Calculated properties

Calculations on a sulfur-on-oxygen substitution (S_O) in monoclinic CaTe3O8 (space group C2/c, #15) (Wyckoff site 8f, x = 0.1, y = 0.24, z = 0.12, optimal growth conditions for forming this defect) with r2SCAN with HSE06 band edges (remark: further charges may be stable) yield a ΔH_f (E_F = E_VBM + E_g/2) of 4.93 eV.